In3Y3RhCuZn [P-62c, no. 190]
functional: MACE-MPA-0 (machine-learned potential)
B0: 78 GPa

Cs2Cu2HfSe4 [P2, no. 3], C222 order with 50% unlike pairs
functional: r²SCAN
V/N: 28.5 Å³/atom

BiGaN2 [P3m1, no. 156], at 3 GPa
functional: GGA-PBEsol
V/N: 15.1 Å³/atom

AgCuIn2S4 [C2, no. 5]
functional: DFT-LDA
remark: doubtful: it includes the strain energy of another functional's geometry
relative energy E_rel (reference: I-42m ordering): 1.126 meV atom⁻¹

Au4Pb [I4/mmm, no. 139]
functional: GGA-PBEsol
V/N: 23.4 Å³/atom

In2AsPO6 [R3m]
functional: r²SCAN
computed lowest direct bandgap: 3.077 eV

MnCo2Al3 [P4/mmm, no. 123]
functional: vdW-DF-cx
DOS within ~0.2 eV of EF: 0.494 states/eV per atom
spin polarization near the Fermi level: -18.95 %
highest spin magnetic moment among all atomic sites: 1.872 Bohr magnetons

Sc5Sb4Se [I4/m, no. 87]
functional: GGA-PBEsol
elastic constant C33: 177.2 GPa
elastic constant C44: 27.64 GPa
Poisson's ratio (Hill): 0.262
aggregate compressional wave velocity VP: 4.844 km/s
polycrystalline shear wave velocity: 2.752 km/s
ΘD (elastic): 318.1 K

LuHf2NbO8 [I-4m2, no. 119]
functional: RS-DDH
computed lowest direct bandgap: 4.617 eV

Fe2Co3Pt2Ni [Pmm2, no. 25]
functional: MACE-MPA-0 (machine-learned potential)
remark: without LO-TO splitting
ω_max(Γ): 265 cm⁻¹

ordered Al0.8Ga0.2P [I-4, no. 82], on the lattice of Al4GaAs5
functional: HSE
computed lowest direct bandgap: 2.891 eV

FeRhAl2 [P4/mmm], on the lattice of FeCoAl2
functional: GGA-PBEsol
computed band gap Eg: 0.00 eV

In4Al3NAs6 [R3m], +1.5% biaxial strain in the (0001) plane
functional: r²SCAN
V/N: 24.6 Å³/atom

RbCaH3 [Pm-3m, no. 221], +2.4% biaxial strain in the (001) plane, other dimensions held
functional: r²SCAN
computed lowest direct bandgap: 3.778 eV

layered perovskite Sr2Nb2O7 [Cmc2_1, no. 36], -1% uniaxial strain along [100]
functional: SevenNet-0 (machine-learned potential)
energy relative to the unstrained structure: 0.803 meV atom⁻¹
uniaxial tensile stress (negative in compression): -1.759 GPa

cubic Hf3N4 [I-43d, no. 220]
functional: MGGAC
direction-averaged hole mass mh (harmonic mean): 0.513 mₑ

ordered InP0.25Sb0.75 [I-42m, no. 121]
functional: GGA-PBEsol
V/N: 32.1 Å³/atom

4H-GeC [P6_3mc, no. 186], -4.5% uniaxial strain along [0001], other dimensions held
functional: r2SCAN+D3(BJ)-ATM
direction-averaged hole mass mh (harmonic mean): 0.387 mₑ
energy relative to the unstrained structure: 39.08 meV atom⁻¹
uniaxial tensile stress (negative in compression): -24.21 GPa

CdHgS2 [P21/m]
functional: HSE
me*: 0.20 mₑ

CsAgF4 [P4/mmm, no. 123]
functional: r²SCAN
computed band gap Eg: 0.00 eV

HgBe2Te3 [Imm2, no. 44]
functional: r²SCAN
B0: 52 GPa

K2AgAuTe2 [P-6m2, no. 187]
functional: HSE
shear modulus (VRH average): 15.21 GPa
E_VRH: 38.46 GPa
elastic constant C11: 79.05 GPa
elastic constant C12: 37.39 GPa
elastic constant C13: 9.07 GPa
elastic constant C33: 25.95 GPa

C4H5NO4S [P-1, no. 2]
functional: rVV10
remark: doubtful
me*: 2.92 mₑ

Al2PAs [P-3m1]
functional: GFN1-xTB (tight binding)
frequency of the lowest Γ-point optical mode (negative values denote imaginary frequencies): 36.59 cm⁻¹